{"compound": "rhombohedral Pd₂Te₃", "space_group": "R-3c, #167", "system": "(10-11) surface, thickness t = 8.6 Å", "method": "HISS", "remark": "doubtful: it includes the strain energy of another functional's geometry", "surface energy γ [J/m^2]": 0.5}
{"compound": "orthorhombic Ru₂Ni₃Al₅", "space_group": "Cmmm, #65", "system": "(100) surface, thickness t = 4.1 Å", "method": "DFT-PBEsol", "surface energy γ [J/m^2]": 2.2}
{"compound": "monoclinic CaIn₃Bi₂", "space_group": "C2/c, #15", "system": "(001) surface, thickness t = 4.5 Å", "method": "hybrid DFT (HSE06)", "remark": "doubtful: it includes the strain energy of another functional's geometry", "surface energy γ [J/m^2]": 0.4}
{"compound": "orthorhombic LaPdSn₂", "space_group": "Cmcm, #63", "system": "(001) surface, thickness t = 4.6 Å", "method": "PET-OMAD-S (machine-learned potential)", "surface energy γ [J/m^2]": 0.8}
{"compound": "trigonal RhNi₂Te₆", "space_group": "P-31m, #162", "system": "(10-10) surface, thickness t = 11.6 Å", "method": "hybrid DFT (HSE06)", "remark": "doubtful: it includes the strain energy of another functional's geometry", "surface energy γ [J/m^2]": 0.6}
{"compound": "Ba2CdAsBi", "space_group": "Cmc21", "system": "(110) surface, 9.1 Å film", "method": "PET-OMAD-S (machine-learned potential)", "surface energy γ [J/m^2]": 0.6}
{"compound": "Na2ThF6", "space_group": "P-31m", "system": "(11-20) surface, 11.3 Å film", "method": "DFT (r2SCAN)", "surface energy γ [J/m^2]": 0.5}
{"compound": "body-centered cubic tantalum metal", "system": "(001) surface, thickness t = 14.8 Å", "measured": "Ta (Im-3m): mean surface energy = 2.5 J/m² (solid-vapor, at the melting point)", "method": "SCAN+rVV10", "remark": "doubtful: it includes the strain energy of another functional's geometry", "surface energy γ [J/m^2]": 2.8}
{"compound": "orthorhombic Hf₃Ti₂C₂N₃", "space_group": "Imm2, #44", "system": "(010) surface, thickness t = 8.9 Å", "method": "DFT (LDA)", "remark": "doubtful: it includes the strain energy of another functional's geometry", "surface energy γ [J/m^2]": 2.0}
{"compound": "tetragonal V₃W₂Al", "space_group": "P4/mmm, #123", "system": "(110) surface, thickness t = 8.8 Å", "method": "PET-OMat-S (machine-learned potential)", "surface energy γ [J/m^2]": 2.5}
{"compound": "monoclinic Y₂PdGe", "space_group": "P2₁/m, #11", "system": "(100) surface, thickness t = 10.8 Å", "method": "HSEsol", "remark": "doubtful: it includes the strain energy of another functional's geometry", "surface energy γ [J/m^2]": 1.0}
{"compound": "rhombohedral Au₄InGa₂", "space_group": "R-3m, #166", "system": "(10-11) surface, thickness t = 10.9 Å", "method": "MACE-MPA-0 (machine-learned potential)", "surface energy γ [J/m^2]": 0.4}
{"compound": "Sn2SbSe4", "space_group": "Fdd2", "system": "(100) surface, 6.9 Å film", "method": "r2SCAN+rVV10", "remark": "doubtful: it includes the strain energy of another functional's geometry", "surface energy γ [J/m^2]": 0.4}
{"compound": "Pt3Pd2Zn4", "space_group": "P-3m1", "system": "(11-20) surface, 8.5 Å film", "method": "BLYP", "remark": "doubtful: it includes the strain energy of another functional's geometry", "surface energy γ [J/m^2]": 0.9}
{"compound": "NiWO4", "space_group": "P21/c", "system": "(010) surface, 7.0 Å film", "method": "PET-OMat-S (machine-learned potential)", "surface energy γ [J/m^2]": 0.9}
{"compound": "cubic VMo", "space_group": "Pm-3m, #221", "system": "(110) surface, thickness t = 6.4 Å", "method": "LDA (VWN)", "remark": "doubtful: it includes the strain energy of another functional's geometry", "surface energy γ [J/m^2]": 3.2}
{"compound": "hexagonal UAu₂", "space_group": "P6/mmm, #191", "system": "(10-10) surface, thickness t = 12.4 Å", "method": "DFT-PBEsol", "remark": "not the ground state", "surface energy γ [J/m^2]": 1.7}
{"compound": "Al2PAs", "space_group": "Pca21", "system": "(100) surface, 6.8 Å film", "method": "hybrid DFT (HSE06)", "surface energy γ [J/m^2]": 0.4}
{"compound": "FrTlCl3", "space_group": "Fm-3m", "system": "(110) surface, 11.7 Å film", "method": "DFT (r2SCAN)", "surface energy γ [J/m^2]": 0.2}
{"compound": "orthorhombic Sr₂OTe", "space_group": "Cmcm, #63", "system": "(110) surface, thickness t = 8.1 Å", "method": "MS-B86bl", "remark": "doubtful: it includes the strain energy of another functional's geometry", "surface energy γ [J/m^2]": 0.5}
{"compound": "tetragonal WFePt₂", "space_group": "I4/mmm, #139", "system": "(100) surface, thickness t = 5.7 Å", "method": "DFT (r2SCAN)", "remark": "doubtful: it includes the strain energy of another functional's geometry", "surface energy γ [J/m^2]": 2.6}
{"compound": "monoclinic ordered In₀.₅Ga₀.₅S", "space_group": "C2/c, #15", "system": "(100) surface, thickness t = 11.7 Å", "method": "PET-OMAD-S (machine-learned potential)", "surface energy γ [J/m^2]": 0.1}
{"compound": "tetragonal HfTiCu₃", "space_group": "P4/nmm, #129", "system": "(100) surface, thickness t = 7.9 Å", "method": "DFT-PBEsol", "surface energy γ [J/m^2]": 2.3}
{"compound": "ZrRuIn", "space_group": "Cmcm", "system": "(001) surface, 11.0 Å film", "method": "DFT (r2SCAN)", "surface energy γ [J/m^2]": 1.7}